Calculated properties

According to PBEsol, La2MnSb4 (space group P-4m2) (+5.4% shear strain between [100] and [001]) has a ⟨dNN⟩ of 2.887 Å, a min. Sb–1NN distance of 2.558 Å and a longest center-to-vertex distance in the Sb coordination polyhedron of 3.435 Å. According to PBEsol, tetragonal rutile VO₂ (+2% strain along [001], no Poisson relaxation) has a ⟨dNN⟩ of 1.928 Å, a min. O–1NN distance of 1.928 Å and a longest center-to-vertex distance in the O coordination polyhedron of 1.934 Å.